HSE06-D3(BJ)//r²SCAN+rVV10 run on (110)-oriented silicon in which every top surface atom carries one H atom, etch step (*Si)(*SiH)Si(OH)2 + H2O(g) + NH3(g) → (*Si)Si(OH)3 + *SiH2 + NH3(g) (H2O breaking the Si-Si chain bond, with NH3 as the proton's relay; once the site has reacted with 1 H2O), 1.25 nm² cell (remark: its k-points omit Γ, so the gap may be too wide) finished: calculated gap of the thin slab with its surface states (before the step) = 2.48 eV, highest occupied level of the slab (before the step, relative to vacuum) = -5.43 eV, lowest unoccupied level of the slab (before the step, relative to vacuum) = -2.95 eV